DFT results

crystal & method & remark & fragmentation energy at 0 K [eV] \\
\hline
the gas-phase dissociation MoHF3⁺ → MoF3 + H⁺ & ωB97M-V//ωB97X-D3(BJ) & not checked against measurements & 6.33 \\
gas-phase dissociation SiH3(OiPr)⁺ → SiH2(OiPr)⁺ + H & ωB97M-V//ωB97X-D3(BJ) & not checked against measurements & 0.93 \\
the gas-phase dissociation SOF2⁻ → SOF⁻ + F & ωB97M-V//ωB97X-D3(BJ) & not checked against measurements & 3.79 \\
gas-phase dissociation TeH(OMe)⁺ → Te(OMe)⁺ + H & ωB97M-V//ωB97X-D3(BJ) & not checked against measurements & 2.61 \\
gas-phase dissociation Zr(MeCp)Me(OMe)⁻ → Zr(MeCp)(OMe) + CH3⁻ & ωB97M-V//ωB97X-D3(BJ) & not checked against measurements & 3.20 \\
gas-phase dissociation SiCl(NMe2)2⁺ → SiCl(NMe2) + NMe2⁺ & ωB97M-V//ωB97X-D3(BJ) & not checked against measurements; a ground state's spin is unsure; the ion is taken intact, though it has a lower isomer & 4.94 \\
the gas-phase dissociation Ru(EtCp)(CO)2⁺ (rearranged) → Ru(EtCp)(CO) + CO⁺ & ωB97M-V//ωB97X-D3(BJ) & not checked against measurements & 9.79 \\
loss of neutral CO from Cr(CO)5⁻ to form Cr(CO)4⁻ in the gas phase & ωB97M-V//ωB97X-D3(BJ) & not checked against measurements & 1.92 \\